1. β-gallium(III) oxide, pair made of a Ge dopant on a Ga site and a N dopant on an O site, charge +1, spin 1/2, on the Ga site with 4 O at a mean 1.84 Å and the O site with 3 Ga at a mean 1.87 Å, about C1 symmetry, nucleus: Ga with 5 O at 1.94 to 2.09 Å and 1 N at 2.01 Å, 2.01 Å from the atom with the most spin: HSE06 ⁶⁹Ga nuclear quadrupole coupling eQV_zz/h 15.2 MHz, asymmetry parameter η 0.55, N↑ − N↓ in the atom's Voronoi cell -0.005 electrons, site-projected net spin of s character (PAW sphere) -0.005 electrons, p-orbital spin population in the atom's PAW sphere -0.007 electrons, d-projected spin magnetization within the atom's PAW sphere 0.002 electrons
2. gallium nitride (GaN), pair made of a Li dopant on a Ga site and a Mn dopant on a Ga site, charge 0, spin 1, about Cs symmetry, nucleus: Ga with 4 N at 1.93 to 2.02 Å, 3.19 Å from the atom with the most spin: HSE06 ⁶⁹Ga nuclear quadrupole coupling eQV_zz/h 20.9 MHz, asymmetry parameter η 0.02, N↑ − N↓ in the atom's Voronoi cell 0.006 electrons, site-projected net spin of s character (PAW sphere) 0.003 electrons, p-orbital spin population in the atom's PAW sphere 0.004 electrons, d-projected spin magnetization within the atom's PAW sphere -0.001 electrons